Computed values

crystal; symmetry; theory; net magnetic moment μ [Bohr magnetons per atom]
AlAgCo2; P4/mmm; PBEsol+SOC; 0.51